DFT-r2SCAN predicts that AgPd14Ni [#38] has an electric field gradient V_zz at Ni of -1.04 ×10²¹ V/m², a Ni quadrupolar asymmetry parameter η_Q of 0.63, a Ni quadrupolar coupling magnitude of 4.08 MHz, a highest ν_NQR(Ni) of 2.17 MHz, an electric field gradient V_zz at Ag of 2.58 ×10²¹ V/m² and an Ag quadrupolar asymmetry parameter η_Q of 0.47.

DFT-r2SCAN gives Ga4Ti2Ca [#139] a formation energy from the elements of -0.5 eV/atom.

DFT-r2SCAN gives RuV2Ti [#71] (remark: metallic, and in good metals electrons carry most of the heat) a Wiedemann–Franz electronic thermal conductivity at 300 K of 75 W/mK, a K/μ of 2.07, a P-wave velocity V_P of 6.79 km/s, a transverse speed of sound of 3.68 km/s, a mean sound speed of 4.11 km/s, a θ_D of 508 K and a glass limit of κ_lat of 1.4 W/mK.

DFT-r2SCAN predicts that Ti3Nb2B6 [Cmmm] has a stiffness coefficient c44 of 218 GPa, a stiffness coefficient c55 of 250 GPa and a stiffness coefficient c66 of 221 GPa.